Computed values

We ran PET-OMat-S (machine-learned potential) on W5Co3Pt2 in P4/mmm, #123 ([001]–[100] shear strain: +4.5%) and found that its energy relative to the unstrained cell is 14.48 meV/atom and its shear stress is 7.282 GPa.

When Ag3SeS2 in P4/mmm, #123 is calculated with MACE-MPA-0 (machine-learned potential), the lowest optical phonon at the zone centre (negative if imaginary) is -88.49 cm⁻¹.

When Fe2PdPt in P3m1 is calculated with DFT-PBEsol, the volume is 13.4 Å³/atom.

We ran DFT-PBE on V5P4Br4 in Cm, #8 and found that its shortest distance from P to its first shell of neighbours is 2.265 Å and its longest distance from P to its first shell of neighbours is 2.618 Å.

When aluminum nitride is calculated with DFT-PBEsol, the static permittivity is 8.5. Measurements on it find a static permittivity of 8.9 (at 1 GHz).

When Co2Ni3Cu2 in Cm, #8 (under uniaxial strain of +1.6% in the [001] direction) is calculated with DFT-PBEsol, the lattice constant a is 8.166 Å, the lattice constant b is 2.445 Å, the lattice constant c is 7.546 Å, the density is 9.338 g/cm³, the mean distance to the nearest neighbour is 2.433 Å and the shortest distance from Cu to its first shell of neighbours is 2.440 Å.

We ran DFT-HSE06 on Pb2SnTiO6 in P4/mmm, #123 and found that its theoretical smallest direct gap is 3.027 eV.

We ran GFN1-xTB (tight binding) on HfTi3N4 in Cmmm, #65 and found that its volume is 9.3 Å³/atom.

We ran DFT-PBEsol on Cd5S4Se in R3m, #160 (biaxial ε_∥ = +1.6%, (10-10) plane) and found that its energy relative to the unstrained cell is 2.862 meV/atom and its mean in-plane stress, positive in tension is 1.253 GPa.

When Zr3Al in Pm-3n, #223 is calculated with DFT-PBEsol, the energy of formation is -0.26 eV/atom.

When ZrTiO4 in Pmma (-4.5% biaxial strain in the (001) plane) is calculated with DFT-PBEsol, the lattice constant a is 3.718 Å, the lattice constant b is 3.705 Å, the lattice constant c is 10.83 Å, the density is 4.522 g/cm³, the mean distance to the nearest neighbour is 1.948 Å and the shortest distance from Zr to its first shell of neighbours is 1.979 Å. As measured, unstrained ZrTiO4 (orthorhombic, Pbcn) has a density of 5.15 g/cm³ (theoretical density from unit cell).

When H4AsF in P63mc, #186 is calculated with PBE0, the theoretical smallest direct gap is 6.731 eV.

We ran LDA (VWN) on CsCl-type CoFe (at 12 GPa) and found that its net moment is 2.15 μB/atom. In experiments on CoFe (CsCl type (B2), Pm-3m) at ambient pressure, the saturation moment per atom is 2.35 μB (atomically ordered).

We ran DFT-PBE on CuZnO2 in Cm, #8 and found that its density of states within about 0.2 eV of the Fermi level is 0.764 states/eV per atom and its spin polarisation near the Fermi level is -28.75 %.

When Na2V3Cl8 in R-3m is calculated with SevenNet-0 (machine-learned potential) (remark: not the ground state), the shear modulus (Hill average) is 7.35 GPa, the Young's modulus (Hill average) is 19.84 GPa, the elastic constant C11 is 36.57 GPa, the elastic constant C12 is 17.96 GPa, the elastic constant C13 is 13.22 GPa and the elastic constant C33 is 36.50 GPa.

We ran GFN1-xTB (tight binding) on Ga4PAs2Sb in Pmm2, #25 and found that its volume is 24.7 Å³/atom.

When Ag2Cu3AuSn2 in Pm, #6 is calculated with DFT (LDA), the mean distance from the Au site to its 12 nearest neighbours is 2.805 Å.

When CuBi in P63/mmc, #194 (uniaxial strain ∥ [1-100]: +3.6%, transverse dimensions constant) is calculated with PET-MAD-S 1.6 (machine-learned potential), the lowest optical phonon at the zone centre (negative if imaginary) is 43.46 cm⁻¹.

When TiNb2Si6 in C222, #21 is calculated with DFT-PBEsol, the volume is 14.2 Å³/atom.

We ran PET-OMat-S (machine-learned potential) on Al2GaAs3 in Imm2, #44 and found that its volume is 23.6 Å³/atom.

When BaCaTi2O6 in Fm-3m (+0.75% biaxial strain in the (111) plane) is calculated with DFT-r2SCAN, the lattice constant a is 7.884 Å, the density is 5.003 g/cm³, the mean distance to the nearest neighbour is 2.132 Å, the shortest distance from O to its first shell of neighbours is 1.971 Å, the longest distance from O to its first shell of neighbours is 1.971 Å and the strain normal to the (111) plane is -0.445 %.

When TiGeO4 in Cmmm, #65 (at 5 GPa) is calculated with DFT-PBEsol, the bulk modulus is 252 GPa.

When K2TaNbO6 in R3m (+2.25% biaxial strain in the (0001) plane) is calculated with PET-OMat-S (machine-learned potential), the energy relative to the unstrained cell is 10.56 meV/atom and the mean in-plane stress, positive in tension is 5.311 GPa.

When V2AlC MAX phase in P63/mmc (+1.2% uniaxial strain along [11-20]) is calculated with DFT-PBEsol, the density of states within about 0.2 eV of the Fermi level is 0.558 states/eV per atom, the energy relative to the unstrained cell is 1.485 meV/atom and the uniaxial stress, positive in tension is 3.694 GPa.